DFT results

[PBEsol ΔSCF on r²SCAN+rVV10 geometries] clean (001)-oriented C54 TiSi2 surface, F atom (bonded to B) of intact adsorbed BF3, at a coverage of 0.64/nm² (remark: not checked against measurements; the thin slab distorts; the surface is metastable, as it has a lower form): core-level F 1s binding-energy shift (relative to F bonded to B in gaseous BF3, after adding the adsorbate-free surface's work function) = -4.76 eV
[DFT (PBEsol)] wurtzite Zn0.67Mg0.33O with titanium substituted on 2.08% of cation sites and a compensating cation-vacancy concentration of 2.08% of cation sites, zero pressure, one Zn30Mg16TiO48 SQS, single-domain state (remark: not checked against measurements): elastic constant C11 = 186 GPa, elastic constant C12 = 109 GPa, elastic constant C13 = 94 GPa, elastic constant C33 = 162 GPa, elastic constant C44 = 39 GPa
[ωB97M-V//ωB97X-D3(BJ)] EI fragmentation MoOCl(NH2) + e⁻ → [NH2]⁺ + MoOCl + 2e⁻ (gas phase) (remark: not checked against measurements; a ground state's spin is unsure): thermochemical threshold energy at 0 K = 14.83 eV
[r²SCAN on HSE06 geometries] monoclinic hafnium oxide (space group P2_1/c, No. 14), carbon on the oxygen site next to a vacant oxygen site (C_O–Va_O), charge +1, spin 1/2, on the O site with 4 Hf at a mean 2.20 Å and the O site with 3 Hf at a mean 2.08 Å, about C1 symmetry, nucleus: O with 4 Hf at 2.13 to 2.31 Å, 2.65 Å from the atom with the most spin (remark: this charge is never the stable one): net spin on the atom (in its Voronoi cell) = 0.070 electrons